First-principles data

With HSE06, we obtain for a neutral Sr vacancy in Sr3Ir4Sn4 in I-42m (33-atom cell) a mean density of states in a window of roughly ±0.4 eV centred on E<sub>F</sub> of 0.432 states/eV per atom. With mBEEF, we obtain for the (100) surface of LaZrNbN3 in P21/m (11.2 Å film) a WF of 3.01 eV. When ZnCu2GeS4 (Pmn21) is measured, the band gap is 2.25 eV (wurtz-stannite, direct). With DSH, we obtain for orthorhombic ZnCu<sub>2</sub>GeS<sub>4</sub> a computed maximum gap around the Fermi energy of 2.361 eV and a computed energy gap between occupied and unoccupied states of 2.361 eV. With HSE06, we obtain for neutral interstitial La in Ir<sub>4</sub>La<sub>8</sub>Ba in P-1 (pure-element reservoirs, 26-atom supercell) (remark: doubtful: it includes the strain energy of another functional's geometry) a defect formation enthalpy ΔH<sub>f</sub> of 1.02 eV.